Calculated properties

InGaZnO4 in the amorphous phase, O atom (bonded to 2 In, 1 Ga and 1 Zn; 3.03 Å from the defect) at an O vacancy holding two H (charge 0; as two H on metals; the missing O was bonded to 1 In and 2 Ga; nearest metals Ga at 2.0 Å, Ga at 2.0 Å, In at 2.4 Å, Zn at 2.9 Å and Zn at 3.0 Å) | r²SCAN (remark: such values missed their lab check; a learned potential made the glass) | ¹⁷O quadrupolar coupling constant C_Q 4.60 MHz | asymmetry parameter η of the electric field gradient tensor 0.19